Calculated properties

[HSE06 ΔSCF on r2SCAN+rVV10 geometries] hydroxylated α-Al2O3(1-102), with 4.1 terminal OH and 4.1 bridging OH per nm², C atom (in C5H7O2; bonded to H and 2 C) of reacted acetylacetone (enol) (split into C5H7O2 (on Al) and H (on O)), coverage 0.82 per nm² (remark: not checked against measurements; other products may be lower): C 1s core-electron binding energy shift (ΔCEBE) from the C whose bonded neighbours are H and 2 C in gas-phase H(acac) = -0.56 eV
[HSE06 ΔSCF on r2SCAN+rVV10 geometries] amorphous HfO2 with 6.7 F per nm², C atom (bonded to H and 2 C) of intact adsorbed hexafluoroacetylacetone (enol), coverage 0.84 per nm² (remark: not checked against measurements; one small patch, and a learned potential made the glass; the surface is metastable, as it has a lower form; a bond of the surface opens): shift in carbon 1s binding energy from that of carbon bonded to hydrogen and 2 carbon atoms in hexafluoroacetylacetone vapour = -1.27 eV